Cs3RbGe2Cl6Br2 (space group Amm2, #38) by GAM (remark: doubtful: the cell and its end members may not have kept one structure) → energy of mixing ΔE_mix (reference states: Cs2GeCl3Br and Rb2GeCl3Br, both in space group I4mm) -1.277 meV per atom